{"formula": "Ru2CoSn", "sg": "P4/mmm", "xc": "optB88-vdW", "D(E) averaged from about 0.4 eV below to about 0.4 eV above E_F [states/eV per atom]": 1.362, "spin polarization ratio near the Fermi energy [%]": -22.47, "largest atomic spin magnetic moment [μB]": 1.717}